Computed values

aqueous-phase HF attack that cleaves the In–O bond of the In-silicate model cluster In(OH)$_{2}$(H$_{2}$O)-OSi(OH)$_{3}$, 3 additional explicit waters, etchant concentration 1 mol/L, via initial coordination of the entering group to the metal by PBE0-D3(BJ)/SMD//B3LYP-D4 (remark: this method missed its lab check; the change with temperature is unreliable; the metal has fewer neighbors than in many solids, so may react far more easily than its film; the metal may hold too few waters; ωB97M-V's barriers on metals are below measured ones; forms with a further bridge, which can be much lower, were left out) => log10 of the per-bond transition state theory rate in s⁻¹ at 80 °C in 1 M etchant 8.5